DFT results

With r2SCAN+rVV10, we obtain for a (11-20) slab of SrAs in P-62m, #189 (outermost layer 2 Sr, subsurface Sr and 6 As, from the bulk band edges) an ionization potential (IP) of 2.12 eV. With r2SCAN with HSE06 band edges, we obtain for a F_O center in Mo10Ag6O33 in P-1, #2 (2i, frac. coords. 0.11 0.67 0.02, atomic μ fixed by the host's decomposition phases) (remark: further charges may be stable) a ΔHf (EF = E_VBM + Eg/2) of 0.51 eV. Calculations on a random alloy of Co1.5Cr0.5B in I4/mcm with r2SCAN yield a ΔHf of -0.16 eV per atom. Calculations on a (010) slab of VP4 in C2/c, #15 (outermost layer 2 P, subsurface 2 P and V, from the bulk band edges) with r2SCAN yield an electron affinity of 4.58 eV. With r2SCAN, we obtain for the (001) surface of ZrSi2 in Fddd (ending in ZrSi2 over ZrSi2) a work function Φ of 3.28 eV. Experimentally, ZrSi2 (Cmcm) has a work function of 3.95 eV. With r2SCAN with HSE06 band edges, we obtain for a Sb_Sn center in Sn2Zn2As3N in C2, #5 (in equilibrium with the competing phases the host would decompose into) a charge-state +1 formation energy (EF at the VB maximum) of 0.60 eV and a charge-state 0 formation energy (EF at the VB maximum) of 0.88 eV. Calculations on a (11-20) slab of hexagonal Ni2Si (outermost layer Ni2Si, subsurface Ni2Si) with r2SCAN yield a work function Φ of 5.09 eV. Measurements on Ni2Si (Pnma) find a work function of 4.79 eV (polycrystal). Calculations on the (100) surface of Heusler ScNi2Sn in Fm-3m (ending in half a plane of Ni over ScSn) with r2SCAN yield a tensile surface stress τ averaged over in-plane directions of 1.0 N/m. Calculations on a Si_N center in AlN with HSE06 (remark: further charges may be stable) yield an emission FWHM at 300 K for hole capture in charge state -1 of 0.57 eV. With r2SCAN, we obtain for the (10-11) surface of V2Fe3Ge2 in R3m (ending in half a plane of Ge over V, from the bulk band edges) an ionization potential (IP) of 4.42 eV. With r2SCAN, we obtain for a neutral V_As center in NiTaAs in Pnma, #62 (As-rich conditions) a defect formation enthalpy ΔHf of 2.17 eV. Calculations on N on Br's site in ThNBr in P4/nmm with DD-RSH-CAM (remark: further charges may be stable) yield a (+4/+3) thermodynamic transition level above the valence band edge of 0.83 eV, a (+4/+3) thermodynamic transition level below the conduction band edge of 3.32 eV, a (+3/+2) thermodynamic transition level above the valence band edge of 0.93 eV, a (+3/+2) thermodynamic transition level below the conduction band edge of 3.22 eV, a (+2/+1) thermodynamic transition level above the valence band edge of 1.24 eV and a (+2/+1) thermodynamic transition level below the conduction band edge of 2.91 eV. Calculations on a V_Bi center in Bi2Si3O9 in P63/m, #176 with HSE06 yield a (-1/-3) thermodynamic transition level above the valence band edge of 1.80 eV and a (-1/-3) thermodynamic transition level below the conduction band edge of 3.29 eV. With r2SCAN with HSE06 band edges, we obtain for a Zr_Tb center in Bi2TbO4Br in P4/mmm, #123 (remark: 4f levels left out) a (+1/0) thermodynamic transition level above the valence band edge of 2.27 eV and a (+1/0) thermodynamic transition level below the conduction band edge of 0.01 eV. Calculations on a (041) slab of Fe2Sr3O5 in Cmmm, #65 (outermost layer a half-occupied layer of O, subsurface SrO, from the bulk band edges) with r2SCAN+U yield an ionization potential (IP) of 3.51 eV. Calculations on a neutral V_Sb center in InSbSe2 in R-3m, #166 (Sb-rich conditions) with r2SCAN+rVV10 yield an unrelaxed E_form of 0.35 eV. With r2SCAN with HSE06 band edges, we obtain for a Mg_Ga center in GaCd2AgS4 in I-42m, #121 (in the growth regime where the defect forms most readily) (remark: further charges may be stable) a ΔHf (EF = E_VBM + Eg/2) of 0.56 eV. With r2SCAN with HSE06 band edges, we obtain for a V_Sb center in CoSbS3 in Pnma, #62 (in the growth regime where the defect forms most readily) (remark: further charges may be stable) a charge-state +1 formation energy (EF at the VB maximum) of 1.26 eV, a charge-state -1 formation energy (EF at the VB maximum) of 1.41 eV, a charge-state -2 formation energy (EF at the VB maximum) of 2.09 eV and a charge-state -3 formation energy (EF at the VB maximum) of 2.71 eV. With r2SCAN, we obtain for a (10-14) slab of CaCN2 in R-3m, #166 (outermost layer N, subsurface CaC) a theoretical surface gap of 3.29 eV. With r2SCAN with HSE06 band edges, we obtain for a C_N center in AlZnON in Pmc21, #26 (in equilibrium with the competing phases the host would decompose into) a ΔHf (EF = E_VBM + Eg/2) of 4.46 eV. Calculations on a (01-15) slab of Fe2TmO4 in R-3m, #166 (outermost layer Fe, subsurface O, O and Tm) with r2SCAN yield an outward relaxation of surface Fe atoms relative to the slab center of -0.64 Å. With HSE06, we obtain for the (As_Si–B_Si) defect complex in Si a complex binding energy (Fermi energy at the valence band edge, energy cost of separating the pair) of 0.36 eV, a complex binding energy (Fermi energy at mid-gap, energy cost of separating the pair) of 0.36 eV, a complex binding energy (Fermi energy at the conduction band edge, energy cost of separating the pair) of 0.36 eV and a complex binding energy (neutral defects, energy cost of separating the pair) of 1.51 eV. Calculations on monoclinic perovskite MnBiO3 in C2/c, #15 with r2SCAN yield a DOS at the Fermi level (SOC included) of 0.04 per eV per atom. Calculations on a (100) slab of double perovskite MoCoBa2O6 (outermost layer O, subsurface 2 Ba, from the bulk band edges) with r2SCAN+U yield an ionization potential (IP) of 3.64 eV.